Calculated properties

P8O17 (space group Pm), gap: G0W0 by G₀W₀@r²SCAN => calculated minimum direct G0W0 band gap without excitonic effects 5.96 eV